The reaction La-O + H2O → La-OH + H-O of one molecule with one La-O bond in amorphous phase of La2Si2O7 (at one 2.64 Å bond picked as typical, with the attacked La bonded to 8 O, and the leaving O to 1 Si and 3 La at angles of 94°, 98° and 113° to the bond, at the transition state) was studied in r2SCAN+rVV10 (remark: a learned potential made the glass; other bonds change too; the attacked bond doesn't fully break; a higher saddle may lie on the way), where its imaginary frequency ω_i of the unstable mode in an otherwise rigid glass equals 138 cm-1, its distance between the attacked La and the leaving O equals 2.77 Å, its r(La_attacked–O_molecule) equals 2.42 Å, its distance between the attacking molecule's oxygen and the transferring hydrogen equals 2.14 Å and its distance of the transferred hydrogen atom from the leaving oxygen atom equals 0.98 Å. The reaction Si-CH3 + H2 → Si-H + CH4 of one molecule with one Si-CH3 bond in amorphous SiCN:H with a hydrogen content of 39 at.% (simulation cell Si36N22C28H54) (at one 1.87 Å bond picked for a low transition state, with the attacked Si bonded to 2 N and 2 C, and the leaving C to 3 H and 1 Si at angles of 109°, 110° and 114° to the bond, at the transition state) was studied in r2SCAN+rVV10 (remark: the glass is a bond-switching model; other bonds change too), where its imaginary frequency ω_i of the unstable mode in an otherwise rigid glass equals 1273 cm-1, its distance between the attacked Si and the leaving C equals 2.24 Å, its distance between the attacked Si and the attacking H of the molecule equals 1.74 Å, its internuclear distance r between the attacking and transferred H atoms of the molecule equals 1.12 Å and its distance of the transferred hydrogen atom from the leaving carbon atom equals 1.36 Å. Within r2SCAN+rVV10, the reaction Si-O + HF → Si-F + H-O of one molecule with one Si-O bond in Si30C10O55H30 model of organosilicate glass (SiCOH) with a methyl-to-silicon ratio of 1:3 (at one 1.63 Å bond picked for a low transition state, with the attacked Si bonded to 4 O, and the leaving O to 2 Si at an angle of 127° to the bond, at the transition state) (remark: the glass is a bond-switching model) is found to have an imaginary frequency ω_i of the unstable mode in an otherwise rigid glass of 551 cm-1, a distance between the attacked Si and the leaving O of 1.79 Å, a r(Si_attacked–F_molecule) of 1.92 Å, a distance between the attacking molecule's fluorine and the transferring hydrogen of 1.22 Å and a distance of the transferred hydrogen atom from the leaving oxygen atom of 1.15 Å. The reaction Si-O + HF → Si-F + H-O of one molecule with one Si-O bond in carbon-bridged OSG (SiCOH) with bridging CH2:O = 1:3 (model Si32C16O48H32) (at one 1.62 Å bond picked as typical, with the attacked Si bonded to 4 O, and the leaving O to 2 Si at an angle of 144° to the bond, at the transition state) was studied in r2SCAN+rVV10 (remark: the glass is a bond-switching model), where its imaginary frequency ω_i of the unstable mode in an otherwise rigid glass equals 119 cm-1, its distance between the attacked Si and the leaving O equals 1.80 Å, its r(Si_attacked–F_molecule) equals 1.94 Å, its distance between the attacking molecule's fluorine and the transferring hydrogen equals 1.34 Å and its distance of the transferred hydrogen atom from the leaving oxygen atom equals 1.07 Å. Within r2SCAN+rVV10, the reaction Si-N + HF → Si-F + H-N of one molecule with one Si-N bond in H-containing amorphous SiOCN (11 at.% H, simulated as Si40O40N18C10H14) (at one 1.72 Å bond picked as typical, with the attacked Si bonded to 2 O and 2 N, and the leaving N to 3 Si at angles of 122° and 127° to the bond, at the transition state) (remark: the glass is a bond-switching model; the attacked bond doesn't fully break) is found to have an imaginary frequency ω_i of the unstable mode in an otherwise rigid glass of 652 cm-1, a distance between the attacked Si and the leaving N of 1.83 Å, a r(Si_attacked–F_molecule) of 2.15 Å, a distance between the attacking molecule's fluorine and the transferring hydrogen of 1.30 Å and a distance of the transferred hydrogen atom from the leaving nitrogen atom of 1.19 Å. Within r2SCAN+rVV10, the reaction Si-H + HBr → Si-Br + H2 of one molecule with one Si-H bond in hydrogenated amorphous silicon nitride (a-SiN:H, 20 at.% H, Si44N62H26 supercell) (at one 1.48 Å bond picked as typical, with the attacked Si bonded to 2 H and 2 N, and the leaving H to 1 Si, at the transition state) (remark: the glass is a bond-switching model; other bonds change too) is found to have an imaginary frequency ω_i of the unstable mode in an otherwise rigid glass of 189 cm-1, a distance between the attacked Si and the leaving H of 1.73 Å, a r(Si_attacked–Br_molecule) of 3.11 Å, a distance between the attacking molecule's bromine and the transferring hydrogen of 1.90 Å and a distance d between the departing hydrogen and the hydrogen being transferred of 0.86 Å. The reaction Si-H + HCl → Si-Cl + H2 of one molecule with one Si-H bond in hydrogenated amorphous silicon carbide (a-SiC:H, 42 at.% H, Si40C44H60 cell) (at one 1.48 Å bond picked as typical, with the attacked Si bonded to H at 1.48, C at 1.92, C at 1.93 and C at 2.03 Å, and the leaving H to 1 Si, at the transition state) was studied in r2SCAN+rVV10 (remark: the glass is a bond-switching model), where its imaginary frequency ω_i of the unstable mode in an otherwise rigid glass equals 161 cm-1, its distance between the attacked Si and the leaving H equals 2.27 Å, its r(Si_attacked–Cl_molecule) equals 3.21 Å, its distance between the attacking molecule's chlorine and the transferring hydrogen equals 2.06 Å and its distance d between the departing hydrogen and the hydrogen being transferred equals 0.77 Å. Within r2SCAN+rVV10, the reaction Si-CH3 + NH3 → Si-NH2 + CH4 of one molecule with one Si-CH3 bond in porous methylated silica glass (SiCOH) containing two CH3 groups per three Si (modeled by Si27C18O45H54) (at one 1.84 Å bond picked for a low transition state, with the attacked Si bonded to 3 O and 1 C, and the leaving C to 3 H and 1 Si at angles of 109°, 112° and 112° to the bond, at the transition state) (remark: the glass is a bond-switching model) is found to have an imaginary frequency ω_i of the unstable mode in an otherwise rigid glass of 1212 cm-1, a distance between the attacked Si and the leaving C of 2.35 Å, a r(Si_attacked–N_molecule) of 1.83 Å, a distance between the attacking molecule's nitrogen and the transferring hydrogen of 1.19 Å and a distance of the transferred hydrogen atom from the leaving carbon atom of 1.53 Å. Within r2SCAN+rVV10, the reaction Si-N + H2O → Si-OH + H-N of one molecule with one Si-N bond in Si52N56H16 supercell representing Si-rich amorphous SiN:H with 13 at% H (at one 1.71 Å bond picked as typical, with the attacked Si bonded to 4 N, and the leaving N to 3 Si at angles of 105° and 117° to the bond, at the transition state) (remark: the glass is a bond-switching model; the attacked bond doesn't fully break) is found to have an imaginary frequency ω_i of the unstable mode in an otherwise rigid glass of 1379 cm-1, a distance between the attacked Si and the leaving N of 1.82 Å, a r(Si_attacked–O_molecule) of 1.87 Å, a distance between the attacking molecule's oxygen and the transferring hydrogen of 1.26 Å and a distance of the transferred hydrogen atom from the leaving nitrogen atom of 1.32 Å. The reaction Si-CH3 + H2O → Si-OH + CH4 of one molecule with one Si-CH3 bond in Si22C22O33H66 supercell representing low-k OSG (SiCOH) with one terminal methyl per Si (at one 1.84 Å bond picked for a low transition state, with the attacked Si bonded to 3 O and 1 C, and the leaving C to 3 H and 1 Si at angles of 111°, 111° and 112° to the bond, at the transition state) was studied in r2SCAN+rVV10 (remark: the glass is a bond-switching model), where its imaginary frequency ω_i of the unstable mode in an otherwise rigid glass equals 1127 cm-1, its distance between the attacked Si and the leaving C equals 2.23 Å, its r(Si_attacked–O_molecule) equals 1.76 Å, its distance between the attacking molecule's oxygen and the transferring hydrogen equals 1.11 Å and its distance of the transferred hydrogen atom from the leaving carbon atom equals 1.51 Å. Within r2SCAN+rVV10, the reaction Si-O + H2 → Si-H + H-O of one molecule with one Si-O bond in borophosphosilicate glass (Si28B6P4O75, B:P:Si = 3:2:14) (at one 1.61 Å bond picked as typical, with the attacked Si bonded to 4 O, and the leaving O to 2 Si at an angle of 137° to the bond, at the transition state) (remark: the glass is a bond-switching model) is found to have an imaginary frequency ω_i of the unstable mode in an otherwise rigid glass of 828 cm-1, a distance between the attacked Si and the leaving O of 1.80 Å, a distance between the attacked Si and the attacking H of the molecule of 1.66 Å, an internuclear distance r between the attacking and transferred H atoms of the molecule of 1.26 Å and a distance of the transferred hydrogen atom from the leaving oxygen atom of 1.07 Å. Within r2SCAN+rVV10, the reaction B-C + H2 → B-H + H-C of one molecule with one B-C bond in amorphous SiBCN with 8% H (modelled as Si28B24N54C8H10) (at one 1.61 Å bond picked as typical, with the attacked B bonded to 2 N and 1 C, and the leaving C to 1 B and 3 Si at angles of 102°, 110° and 132° to the bond, at the transition state) (remark: the glass is a bond-switching model; other bonds change too) is found to have an imaginary frequency ω_i of the unstable mode in an otherwise rigid glass of 1079 cm-1, a distance between the attacked B and the leaving C of 2.00 Å, a distance between the attacked B and the attacking H of the molecule of 1.37 Å, an internuclear distance r between the attacking and transferred H atoms of the molecule of 0.98 Å and a distance of the transferred hydrogen atom from the leaving carbon atom of 1.54 Å. Within r2SCAN+rVV10, the reaction Si-O + NH3 → Si-NH2 + H-O of one molecule with one Si-O bond in amorphous Si4O5N2 (at one 1.65 Å bond picked for a low transition state, with the attacked Si bonded to 2 O and 2 N, and the leaving O to 2 Si at an angle of 91° to the bond, at the transition state) (remark: a learned potential made the glass) is found to have an imaginary frequency ω_i of the unstable mode in an otherwise rigid glass of 1013 cm-1, a distance between the attacked Si and the leaving O of 1.99 Å, a r(Si_attacked–N_molecule) of 1.80 Å, a distance between the attacking molecule's nitrogen and the transferring hydrogen of 1.27 Å and a distance of the transferred hydrogen atom from the leaving oxygen atom of 1.22 Å. Within r2SCAN+rVV10, the reaction Si-OH + H2 → Si-H + H2O of one molecule with one Si-OH bond in amorphous SiO2 with one OH group to six Si (modelled as Si36O75H6) (at one 1.6 Å bond picked for a low product, with the attacked Si bonded to 4 O, and the leaving O to 1 H and 1 Si at an angle of 118° to the bond, at the transition state) (remark: the glass is a bond-switching model; the highest of 2 saddles) is found to have an imaginary frequency ω_i of the unstable mode in an otherwise rigid glass of 1300 cm-1, a distance between the attacked Si and the leaving O of 1.72 Å, a distance between the attacked Si and the attacking H of the molecule of 1.70 Å, an internuclear distance r between the attacking and transferred H atoms of the molecule of 1.12 Å and a distance of the transferred hydrogen atom from the leaving oxygen atom of 1.14 Å. Within r2SCAN+rVV10, the reaction P-O + NH3 → P-NH2 + H-O of one molecule with one P-O bond in PSG with a 1:8 P:Si atomic ratio (modeled as Si32P4O74) (at one 1.55 Å bond picked as typical, with the attacked P bonded to 4 O, and the leaving O to 1 P and 1 Si at an angle of 147° to the bond, at the transition state) (remark: the glass is a bond-switching model) is found to have an imaginary frequency ω_i of the unstable mode in an otherwise rigid glass of 280 cm-1, a distance between the attacked P and the leaving O of 2.41 Å, a r(P_attacked–N_molecule) of 1.74 Å, a distance between the attacking molecule's nitrogen and the transferring hydrogen of 1.10 Å and a distance of the transferred hydrogen atom from the leaving oxygen atom of 1.49 Å. Within r2SCAN+rVV10, the reaction Si-F + HCl → Si-Cl + HF of one molecule with one Si-F bond in fluorinated silicate glass (SiOF) containing 7 at.% F (Si36F8O68 cell) (at one 1.58 Å bond picked as typical, with the attacked Si bonded to F at 1.58, O at 1.60, O at 1.60 and O at 1.63 Å, and the leaving F to 1 Si, at the transition state) (remark: the glass is a bond-switching model) is found to have an imaginary frequency ω_i of the unstable mode in an otherwise rigid glass of 443 cm-1, a distance between the attacked Si and the leaving F of 1.82 Å, a r(Si_attacked–Cl_molecule) of 2.40 Å, a distance between the attacking molecule's chlorine and the transferring hydrogen of 1.50 Å and a distance of the transferred hydrogen atom from the leaving fluorine atom of 1.21 Å. The reaction Si-O + HBr → Si-Br + H-O of one molecule with one Si-O bond in amorphous phase of SiO2 (at one 1.62 Å bond picked for a low product, with the attacked Si bonded to 4 O, and the leaving O to 2 Si at an angle of 143° to the bond, at the transition state) was studied in r2SCAN+rVV10 (remark: a learned potential made the glass), where its imaginary frequency ω_i of the unstable mode in an otherwise rigid glass equals 108 cm-1, its distance between the attacked Si and the leaving O equals 1.87 Å, its r(Si_attacked–Br_molecule) equals 2.69 Å, its distance between the attacking molecule's bromine and the transferring hydrogen equals 2.04 Å and its distance of the transferred hydrogen atom from the leaving oxygen atom equals 1.03 Å. The reaction Si-O + H2O → Si-OH + H-O of one molecule with one Si-O bond in boron-doped amorphous silica (4 B per 15 Si, Si30B8O72 supercell) (at one 1.63 Å bond picked as typical, with the attacked Si bonded to 4 O, and the leaving O to 2 Si at an angle of 140° to the bond, at the transition state) was studied in r2SCAN+rVV10 (remark: the glass is a bond-switching model), where its imaginary frequency ω_i of the unstable mode in an otherwise rigid glass equals 366 cm-1, its distance between the attacked Si and the leaving O equals 1.97 Å, its r(Si_attacked–O_molecule) equals 1.78 Å, its distance between the attacking molecule's oxygen and the transferring hydrogen equals 1.33 Å and its distance of the transferred hydrogen atom from the leaving oxygen atom equals 1.10 Å. Within r2SCAN+rVV10, the reaction Al-O + H2O → Al-OH + H-O of one molecule with one Al-O bond in amorphous phase of Al2SiO5 (at one 1.87 Å bond picked as typical, with the attacked Al bonded to 5 O, and the leaving O to 4 Al at angles of 84°, 123° and 138° to the bond, at the transition state) (remark: a learned potential made the glass; the highest of 2 saddles) is found to have an imaginary frequency ω_i of the unstable mode in an otherwise rigid glass of 356 cm-1, a distance between the attacked Al and the leaving O of 3.00 Å, a r(Al_attacked–O_molecule) of 1.85 Å, a distance between the attacking molecule's oxygen and the transferring hydrogen of 1.56 Å and a distance of the transferred hydrogen atom from the leaving oxygen atom of 0.99 Å. Within r2SCAN+rVV10, the reaction Si-O + H2 → Si-H + H-O of one molecule with one Si-O bond in H-free amorphous silicon oxycarbide with 9 at.% C (Si42C10O64 model) (at one 1.63 Å bond picked as typical, with the attacked Si bonded to 4 O, and the leaving O to 2 Si at an angle of 134° to the bond, at the transition state) (remark: the glass is a bond-switching model) is found to have an imaginary frequency ω_i of the unstable mode in an otherwise rigid glass of 1020 cm-1, a distance between the attacked Si and the leaving O of 1.80 Å, a distance between the attacked Si and the attacking H of the molecule of 1.70 Å, an internuclear distance r between the attacking and transferred H atoms of the molecule of 1.21 Å and a distance of the transferred hydrogen atom from the leaving oxygen atom of 1.09 Å. The reaction Si-O + H2O → Si-OH + H-O of one molecule with one Si-O bond in amorphous phase of CaMgSi2O6 (at one 1.61 Å bond picked for a low transition state, with the attacked Si bonded to 4 O, and the leaving O to 1 Si and 3 Ca at angles of 94°, 105° and 136° to the bond, at the transition state) was studied in r2SCAN+rVV10 (remark: a learned potential made the glass; other bonds change too; the highest of 2 saddles; the attacked bond doesn't fully break), where its imaginary frequency ω_i of the unstable mode in an otherwise rigid glass equals 118 cm-1, its distance between the attacked Si and the leaving O equals 1.68 Å, its r(Si_attacked–O_molecule) equals 2.35 Å, its distance between the attacking molecule's oxygen and the transferring hydrogen equals 2.46 Å and its distance of the transferred hydrogen atom from the leaving oxygen atom equals 0.99 Å. Within r2SCAN+rVV10, the reaction La-O + NH3 → La-NH2 + H-O of one molecule with one La-O bond in amorphous phase of LaAlO3 (at one 2.37 Å bond picked for a low product, with the attacked La bonded to 6 O, and the leaving O to 4 La at angles of 96°, 115° and 138° to the bond, at the transition state) (remark: a learned potential made the glass; other bonds change too; the attacked bond doesn't fully break) is found to have an imaginary frequency ω_i of the unstable mode in an otherwise rigid glass of 1349 cm-1, a distance between the attacked La and the leaving O of 2.39 Å, a r(La_attacked–N_molecule) of 2.94 Å, a distance between the attacking molecule's nitrogen and the transferring hydrogen of 1.36 Å and a distance of the transferred hydrogen atom from the leaving oxygen atom of 1.28 Å. The reaction C=C + HF → C(F)-CH of one molecule with one C=C bond in hydrogenated amorphous carbon (a-C:H, 36 at.% H, C96H54 cell) (at one 1.34 Å bond picked for a low transition state, with the attacked C bonded to 3 C, and the double bond's other C to 1 H and 2 C at angles of 116° and 128° to the bond, at the transition state) was studied in r2SCAN+rVV10 (remark: the glass is a bond-switching model), where its imaginary frequency ω_i of the unstable mode in an otherwise rigid glass equals 489 cm-1, its distance from the attacked C to the double bond's other C equals 1.45 Å, its r(C_attacked–F_molecule) equals 2.44 Å, its distance between the attacking molecule's fluorine and the transferring hydrogen equals 1.57 Å and its distance from the double bond's other C to the transferred H equals 1.16 Å. Within r2SCAN+rVV10, the reaction As-As + H2O → As-OH + H-As of one molecule with one As-As bond in amorphous phase of As2Se3 (at one 2.57 Å bond picked as typical, with the attacked As bonded to 2 Se and 1 As, and the leaving As to 2 Se and 1 As at angles of 96° and 97° to the bond, at the transition state) (remark: a learned potential made the glass; the highest of 2 saddles; a higher saddle may lie on the way) is found to have an imaginary frequency ω_i of the unstable mode in an otherwise rigid glass of 102 cm-1, an attacked arsenic to leaving arsenic distance of 2.55 Å, a r(As_attacked–O_molecule) of 2.23 Å, a distance between the attacking molecule's oxygen and the transferring hydrogen of 2.67 Å and a distance of the transferred hydrogen atom from the leaving arsenic atom of 1.54 Å.